Calculated properties

crystal & case & theory & remark & co-adsorption energy of both molecules before reaction (negative if bound) [eV] & reaction energy (from the separated reactants to the separated products) [eV] & reaction energy (from the separated reactants to the adsorbed products, before desorption) [eV] \\
\hline
α-cristobalite SiO2(101) with 4.9 Si-H per nm² & etch step (*O)3SiH + HF(g) + HF(g) → (*O)2SiHF + *OH + HF(g) (HF breaking the Si-O back bond, with a second HF as the proton's relay), cell area 1.63 nm² & HSE06-D3(BJ)//r²SCAN+rVV10 with a CCSD(T) cluster correction & not checked against measurements & -0.58 & 0.14 & -0.17 \\